{"compound": "wurtzite AlN with Mg on 8.33% of the cation sites and Hf on 8.33% of the cation sites", "system": "(0001) film at -3% biaxial strain, one quasi-random Al40Mg4Hf4N48 cell, lowest unconstrained path found for polarization reversal in 48 formula units", "method": "r2SCAN", "remark": "not checked against measurements", "polarization switching barrier [meV per formula unit]": 89.1}
{"compound": "wurtzite ZnO(0001) film sandwiched between Ti-terminated TiN(111) electrodes under short-circuit conditions", "system": "8-cation-layer monodomain film, rock-salt TiN electrodes strained to match it", "method": "PBEsol on r2SCAN+rVV10 geometries", "remark": "not checked against measurements; an interface reacted; sensitive to the k-mesh; carriers spilled into the film in r2SCAN+rVV10, so barriers and fields reflect a pinned band edge, not the interface", "through-thickness electric field in the film (positive along P, negative against it) [MV/cm]": 2.4}
{"compound": "aqueous cleavage of the Si-Sb bond of SiH2(OH)-SbH2 (a cluster model of antimony-doped silicon) by water (helped by NH3)", "system": "3 additional explicit water molecules, 1 M etchant, associative mechanism", "method": "LC-ωPBE-D3(BJ)/SMD//B3LYP-D4", "remark": "this method missed its lab check", "Gibbs energy of activation at 25 °C taken as the largest increase from the reactants or any preceding minimum [kJ mol⁻¹]": 56.4, "common logarithm of the transition-state theory (TST) rate per bond per second in 1 molar etchant at 25 °C": 2.9}
{"compound": "Ge–Ge oxidation by H₂SO₅(aq) in the GeH(GeH₃)₂-GeH₃ cluster model of Ge", "system": "3 more explicit waters, c(etchant) = 1 mol/L, etchant preassembled, oxidation in one step", "method": "ωB97M-V/C-PCM//B3LYP-D4", "remark": "this method missed its lab check; B3LYP-D4 and ωB97M-V disagree, so the saddle may be misplaced; probably too high, as this functional overestimates saddles with a long O-O bond; ωB97M-V's barriers for Ge and SiGe are far above those from measured etch rates", "Gibbs energy of activation at 25 °C taken as the largest increase from the reactants or any preceding minimum [kJ mol⁻¹]": 162.7, "log10 of the Eyring rate constant per bond (s⁻¹) at 25 °C and 1 M preassociated etchant": -15.7}